RbTlHgTe2 (P2/c); r2SCAN+rVV10; band center ε_5d − E_VBM of occupied Hg states: -7.30 eV; Te 5s electron count per atom (filled states): 1.8; band center ε_5s − E_VBM of occupied Te states: -10.66 eV; Te 5p electron count per atom (filled states): 4.7; band center ε_5p − E_VBM of occupied Te states: -1.84 eV
IrSr2RbO5 (Immm, no. 71); DFT-r2SCAN; calculated VBM–CBM gap: 0.35 eV